formula & space group & system & theory & result \\
\hline
C & Fd-3m & (111) surface, 16.5 Å film, hydrogen-capped & LAK & electron affinity 0.5 eV \\
CaFCl & #194 & - & DFT-PBE & a 3.933 Å; unit-cell parameter c 8.391 Å; theoretical density 2.793 g cm⁻³; mean NN distance 2.544 Å; minimum nearest-neighbour distance 2.271 Å \\